## (10$\bar{1}$0) PdNi$_{2}$ surface (P$\bar{3}$m1), 4.5 Å film
PBEsol results
DOS within ~0.2 eV of E$_{F}$: 1.832 states/eV per atom
spin polarization around the Fermi energy: -68.05 %
highest spin moment of any atom: 0.828 Bohr magnetons

## ZrS, (100) film, about 9 Å thick
HSE06 results
DOS within ~0.2 eV of E$_{F}$: 0.421 states/eV per atom

## CrRh$_{5}$ (Cmmm)
r2SCAN results
DOS within ~0.2 eV of E$_{F}$: 0.976 states/eV per atom
spin polarization around the Fermi energy: 21.51 %
highest spin moment of any atom: 2.692 Bohr magnetons

## V2MoAu (P4/mmm), (110) surface, 11.0 Å film
HSE06 results
DOS within ~0.2 eV of E$_{F}$: 0.795 states/eV per atom

## (100) CrPtNi$_{3}$ surface (C2/m), 6.3 Å film
PBEsol results
remark: doubtful
DOS within ~0.2 eV of E$_{F}$: 1.467 states/eV per atom

## (001) InSn$_{2}$ surface (I4/mmm), 22.1 Å film
HSE06 results
DOS within ~0.2 eV of E$_{F}$: 0.387 states/eV per atom

## (100) SrLaCo surface (Cmcm), 7.8 Å film
r2SCAN results
DOS within ~0.2 eV of E$_{F}$: 0.929 states/eV per atom
spin polarization around the Fermi energy: -13.56 %
highest spin moment of any atom: 1.677 Bohr magnetons

## (110) HfIrCoAl surface (F$\bar{4}$3m), 8.7 Å film
HSE06 results
DOS within ~0.2 eV of E$_{F}$: 0.268 states/eV per atom
spin polarization around the Fermi energy: 50.42 %
highest spin moment of any atom: 1.634 Bohr magnetons

## (100) ScNb$_{2}$Si$_{2}$ surface (P4/mbm), 17.1 Å film
BEEF-vdW results
DOS within ~0.2 eV of E$_{F}$: 0.721 states/eV per atom

## (010) Ca$_{2}$AgCu$_{2}$ surface (C2/c), 11.1 Å film
r2SCAN+D3(BJ) results
DOS within ~0.2 eV of E$_{F}$: 0.484 states/eV per atom

## (11$\bar{2}$0) Ru$_{5}$Pt surface (P$\bar{6}$m2), 8.1 Å film
LDA results
DOS within ~0.2 eV of E$_{F}$: 1.401 states/eV per atom

## ZrPd2In, (110) film, about 7 Å thick, with Pb for the outermost In
BLYP results
remark: doubtful
DOS within ~0.2 eV of E$_{F}$: 0.618 states/eV per atom

## (100) CeOBiS$_{2}$ surface (P4/nmm), 6.0 Å film
PBEsol results
remark: doubtful
DOS within ~0.2 eV of E$_{F}$: 1.601 states/eV per atom

## WPd2Ag (P4/mmm), (110) surface, 5.9 Å film
r2SCAN results
DOS within ~0.2 eV of E$_{F}$: 0.481 states/eV per atom

## Zn$_{2}$InSb$_{2}$ (P$\bar{3}$m1)
HSE06 results
DOS within ~0.2 eV of E$_{F}$: 0.296 states/eV per atom

## (11$\bar{2}$0) ScCuIn surface (P6$_{3}$/mmc), 6.7 Å film
PBEsol results
remark: doubtful
DOS within ~0.2 eV of E$_{F}$: 0.941 states/eV per atom

## AuAsTe (C2/m)
SCAN+rVV10 results
DOS within ~0.2 eV of E$_{F}$: 0.256 states/eV per atom

## WIrO4 (Cmmm), (010) surface, 13.4 Å film
r2SCAN results
DOS within ~0.2 eV of E$_{F}$: 0.264 states/eV per atom

## TiW2NbO8 (Cmm2), (010) surface, 3.4 Å film
HSE06 results
DOS within ~0.2 eV of E$_{F}$: 0.214 states/eV per atom

## HfRuGa (P-62m), (10-10) surface, 12.1 Å film
TASK results
DOS within ~0.2 eV of E$_{F}$: 0.483 states/eV per atom

## (11$\bar{2}$0) AuCrTe$_{2}$ surface (R$\bar{3}$m), 3.9 Å film
r2SCAN results
DOS within ~0.2 eV of E$_{F}$: 0.304 states/eV per atom
spin polarization around the Fermi energy: 100 %
highest spin moment of any atom: 3.436 Bohr magnetons

## (010) Sc$_{5}$ZrN$_{6}$ surface (C2/m), 14.3 Å film
HSE06 results
DOS within ~0.2 eV of E$_{F}$: 0.137 states/eV per atom

## (111) Cu$_{3}$Zn surface (Pm$\bar{3}$m), 8.4 Å film
PBEsol results
DOS within ~0.2 eV of E$_{F}$: 0.421 states/eV per atom

## (101) Ti$_{2}$Ni surface (I4/mmm), 14.2 Å film
HSE06 results
DOS within ~0.2 eV of E$_{F}$: 0.642 states/eV per atom